Computed values

Formula, Case, Functional, Remark, Adsorption energy of the reacted state relative to the gas-phase molecule (negative if exothermic) [eV]
GeCl₂ adsorbed on the clean Cu(111) surface, "coverage 1.14 per nm², reacted: split into Ge (on Cu) and 2 × Cl (on Cu), 2 Ge-Cl bonds opened", rev-vdW-DF2, the same calculation in r2SCAN+rVV10 missed its lab check; other products may be lower, -2.01
H2S adsorbed on bare α-Al2O3(1-102), "coverage 0.82 per nm², reacted: split into SH (on Al) and H (on O), 1 S-H bond opened", rev-vdW-DF2//r2SCAN+rVV10, not checked against measurements; other products may be lower, -1.28
SiMe3(NHSiMe3) adsorbed on bare Ru(0001), "coverage 0.99 per nm², reacted: split into Si2C5H16N (on Ru) and CH3 (on Ru), 1 Si-C bond opened", rev-vdW-DF2, the same calculation in r2SCAN+rVV10 missed its lab check; other products may be lower, -1.57
"EtSH adsorbed on W(110), with half a layer of O in threefold hollows (2×1)", "coverage 0.88 per nm², reacted: split into C2H5S (on W) and H (on W), 1 S-H bond opened", rev-vdW-DF2, not checked against measurements; other products may be lower, -2.34
SOCl₂ adsorbed on the hydrogen-terminated Si₀.₅Ge₀.₅(100) surface with a (2×1) dimer reconstruction and a single H on each dimer atom, "coverage 0.82 per nm², reacted: split into SOCl (on Si) and Cl (on Ge), 1 S-Cl bond opened", rev-vdW-DF2//r2SCAN+rVV10, not checked against measurements; one random arrangement of the alloy; other products may be lower, -1.51
"MoF6 adsorbed on bare θ-TaN(0001), ending in Ta", "coverage 1.12 per nm², reacted: split into MoF4 (on Ta) and 2 × F (on Ta), 2 Mo-F bonds opened", vdW-DF2, "the same calculation in r2SCAN+rVV10 missed its lab check; the surface is metastable, as it has a lower form; other products may be lower", -6.40
AlMe3 adsorbed on bare β-Si3N4(10-10), "coverage 0.76 per nm², reacted: split into AlCH3 (on N) and 2 × CH3 (on Si), 2 Al-C bonds opened", r2SCAN+rVV10, "not checked against measurements; counts from the monomer, though the vapour can be largely dimers", -8.30
"C2H2 adsorbed on Si(100)-(2×1), with one OH and one H on each dimer, and every OH on the same side of the row", "coverage 0.85 per nm², reacted: 2 of its C on 1 Si, inserted into a surface bond, and in the surface 1 Si-Si bond opened", rev-vdW-DF2//r2SCAN+rVV10, not checked against measurements; other products may be lower, -2.05
"F₂ on TiN(111) terminated by a complete O layer in the following N positions, with H on one third of the O", "coverage 1.08 per nm², reacted: split into 2 × F (on Ti), 1 F-F bond opened", r2SCAN+rVV10, not checked against measurements; an idealized termination, -8.12
PH3 adsorbed on bare Rh(111), "coverage 1.01 per nm², reacted: split into PH (on Rh) and 2 × H (on Rh), 2 P-H bonds opened", vdW-DF2, the same calculation in r2SCAN+rVV10 missed its lab check; other products may be lower, -1.92
"N,N'-dimethylacetamidine adsorbed on α-cristobalite SiO2(101) with 4.9 single silanols per nm²", "coverage 0.61 per nm², reacted: C4H11N2 (with H from the surface, unbound)", ωB97M-V//r2SCAN+rVV10, the same calculation in r2SCAN+rVV10 missed its lab check; other products may be lower, -1.29
"AlMe3 adsorbed on GaN(0001), with three F for every four top Ga atoms", "coverage 0.95 per nm², reacted: split into AlC2H6 (on F and Ga) and CH3 (on Ga), 1 Al-C bond opened", RPBE-D3//r2SCAN+rVV10, "not checked against measurements; the slab has an unscreened polarization field; counts from the monomer, though the vapour can be largely dimers; other products may be lower", -4.13
clean anatase TiO₂(101) with adsorbed SiH₃Cl, "coverage 0.86 per nm², reacted: split into SiH3 (on O) and Cl (on Ti), 1 Si-Cl bond opened", r2SCAN+rVV10, not checked against measurements; other products may be lower, -1.23
substrate-free MoS₂ monolayer with sulfur vacancies on 1/16 of its top-face S sites and adsorbed RuO₄, "coverage 0.72 per nm², reacted: split into RuO3 (unbound) and O (on Mo), 1 Ru-O bond opened", r2SCAN+rVV10, not checked against measurements; other products may be lower, -2.81
"O₃ adsorbed on an amorphous Si₂N₂O surface terminated with 1.7 NH₂, 3.4 OH and 3.4 NH groups per nm²", "coverage 0.85 per nm², reacted: split into O2 (on Si) and NOH2 (with NH2 from the surface, unbound), 1 O-O bond opened", r2SCAN+rVV10, "not checked against measurements; one small patch, and a learned potential made the glass; the surface is metastable, as it has a lower form; other products may be lower", -1.77
"GaMe3 adsorbed on Ge(100)-(2×1), with one OH and one H on each dimer, and every OH on the same side of the row", "coverage 0.78 per nm², reacted: split into GaC2H7O (with OH from the surface, on O) and CH3 (on Ge), 1 Ga-C bond opened", RPBE-D3//r2SCAN+rVV10, not checked against measurements; other products may be lower, -1.32
SiH₃Cl adsorbed on the hydroxylated monoclinic HfO₂ (-111) surface (2.3 terminal OH/nm² and 2.3 bridging OH/nm²), "coverage 0.76 per nm², reacted: split into SiH3 (on Hf and O) and Cl (on Hf), 1 Si-Cl bond opened", rev-vdW-DF2//r2SCAN+rVV10, not checked against measurements; other products may be lower, -1.47
HCl* on hexagonal La₂O₃(0001) hydroxylated to 10.0 OH per nm², "coverage 0.83 per nm², reacted: split into Cl (on La) and H (on O), 1 Cl-H bond opened", r2SCAN+rVV10, "not checked against measurements; one of several forms of this termination; the surface is metastable, as it has a lower form; other products may be lower", -2.22
SiHCl3 adsorbed on bare β-Ga2O3(010), "coverage 0.73 per nm², reacted: split into SiHCl2 (on Ga and O) and Cl (on Ga), 1 Si-Cl bond opened", r2SCAN+rVV10, "not checked against measurements; the surface is metastable, as it has a lower form; other products may be lower", -3.36
Si(CH3)3Cl/AlN(10-10) (clean surface), "coverage 1.08 per nm², reacted: split into SiC3H9 (on Al and N) and Cl (on Al), 1 Si-Cl bond opened", HSE06-D3//r2SCAN+rVV10, not checked against measurements; other products may be lower, -3.26
adsorbed SiCl₄ on clean RuAl(110), "coverage 1.00 per nm², reacted: split into SiCl2 (on Ru) and 2 × Cl (on Al and Ru), 2 Si-Cl bonds opened", r2SCAN+rVV10, this method missed its lab check; other products may be lower, -3.30
"GaEt3 adsorbed on hydroxylated wurtzite ZnO(0001), with 5.6 bridging OH per nm²", "coverage 0.92 per nm², reacted: split into GaC4H10 (on O) and C2H5 (on Zn), 1 Ga-C bond opened", rev-vdW-DF2//r2SCAN+rVV10, not checked against measurements; the slab has an unscreened polarization field; other products may be lower, -2.05
adsorbed SiH₂Cl₂ on clean InP(110), "coverage 0.68 per nm², reacted: split into SiH2Cl (on P) and Cl (on In), 1 Si-Cl bond opened", r2SCAN+rVV10, this method missed its lab check; other products may be lower, -1.34
SiH3(NMe2) adsorbed on bare bixbyite In2O3(111), "coverage 0.56 per nm², reacted: split into SiC2H8N (on In and O) and H (on O), 1 Si-H bond opened", RPBE-D3//r2SCAN+rVV10, "not checked against measurements; electrons probably enter the slab's conduction band, so it's sensitive to the cell and method; other products may be lower", -2.90
N₂O on clean C54-TiSi₂(001), "coverage 0.64 per nm², reacted: split into N2 (on Ti) and O (on Si and Ti), 1 N-O bond opened", r2SCAN+rVV10, "not checked against measurements; the thin slab distorts; the surface is metastable, as it has a lower form; other products may be lower", -5.30